First-principles data

When an ordered monolayer of the alcohol C8H18O (R-OH → RO* + H*, R = octyl, H* on a surface anion) on bare tetragonal SrTiO3(001), SrO-ended is calculated with r2SCAN+rVV10 on rev-vdW-DF2 geometries (remark: this kind of calculation missed its lab check), the surface coverage giving the lowest energy per molecule, out of 3.3 and 4.95 is 3.30 molecules/nm².